cubic ScTiIrZn (F-43m, #216) was studied in r2SCAN, where its Zn 3d electron count per atom (filled states) equals 9.9 and its zinc 3d band centre (filled states only, Fermi level at zero) equals -7.57 eV.